DFT results

Calculations on cubic zirconium carbide with r2SCAN yield an electron-phonon coupling constant λ of 0.197 and an electronic mean free path at room temperature of 20.27 nm.
Calculations on orthorhombic W3Pt6Co2Cu in #65 with r2SCAN yield a density of states within about 0.4 eV of the Fermi energy of 0.597 states/eV per atom, a near-E_F spin polarization of -27.02 %, a highest Γ-point phonon frequency of the simulation cell of 235.7 cm^-1, a largest single-site spin moment (m_max) of 2.096 μB and an E_mix (ref. WPt2Cu and WPt2Co, both P4/mmm) of -1.167 meV atom⁻¹.